DFT results

(111) antifluorite dimagnesium carbide surface, t_film = 18.8 Å; r²SCAN; E_vac − E_CBM: 1.88 eV
HfSnPtSe6, nanosheet; GGA-PBEsol; E_vac − E_CBM: 4.85 eV